[a collision-limit estimate on CCSD(T)//PBE0-D3(BJ)] gas-phase reaction SiMe3(OiPr) → SiMe3 + OiPr (remark: not checked against measurements): log10 k∞ (s⁻¹), upper bound, 200 °C = -35.9, log10 k∞ (s⁻¹), upper bound, 300 °C = -26.2, log10 k∞ (s⁻¹), upper bound, 400 °C = -19.4
[a collision-limit estimate on PBE0-D3(BJ)] the gas-phase reaction MoCl4(PMe3)2 → MoCl4(PMe3) + PMe3 (remark: not checked against measurements): log10 k∞ (s⁻¹), upper bound, 200 °C = 3.2, log10 k∞ (s⁻¹), upper bound, 300 °C = 5.8, log10 k∞ (s⁻¹), upper bound, 400 °C = 7.6